Computed values

Crystal; Symmetry; System; Method; Ionization potential [eV]
monoclinic CuAlSeTe; Cc, monoclinic; (010) surface, 12.2 Å slab; mTASK; 5.09
antifluorite dimagnesium germanide; Fm-3m, cubic; (111) surface, 3.7 Å slab; PBEsol; 3.54